Simulation summary

Sn$_3$SSe$_2$ (space group Immm) by PET-OMat-S (machine-learned potential) (remark: without LO-TO splitting) → highest-frequency Γ mode without LO–TO splitting 158 cm-1
PdNiSi$_2$ (space group Pmc2$_1$), (100)-plane biaxial strain: +1% by MACE-MPA-0 (machine-learned potential) → atomic volume 13.4 Å3/atom